First-principles data

ωB97M-V//r2SCAN+rVV10 gives the reaction Ru(EtCp)* + H2 → RuH* + EtCpH on methylated amorphous SiO2 (a model of SiOCH), with 2.8 Si-CH3 and 1.4 OH per nm², carrying the product of O-H* + Ru(EtCp)(NC4H4) → O-Ru(EtCp)* + pyrrole (1.45 nm² cell) (remark: not checked against measurements; from a constrained structure, not a true saddle; one patch of a glass that a learned potential made; the adsorbed and transition states count from slightly different forms of the surface; the reference surface relaxed to a lower form; the slab may have a lower form) an activation barrier (from the adsorbed state) of 1.32 eV.

optB88-vdW//r2SCAN+rVV10 predicts that the reaction [C6H5O3P]H* + Ru(EtCp)2 → [C6H5O3P]Ru(EtCp)* + EtCpH (Ru(EtCp)2 = bis(ethylcyclopentadienyl)ruthenium) at a full inhibitor layer of phenylphosphonic acid (bound by PhPO3H2 → PC6H6O3* + ½ H2; 4.5 per nm²), less one molecule per cell, on pristine (100) surface of TiN (1.78 nm² cell) (remark: not checked against measurements) has a reaction energy (from the separated reactants to the adsorbed products) of 1.65 eV and a reaction energy (from the separated reactants to the separated products) of 2.36 eV.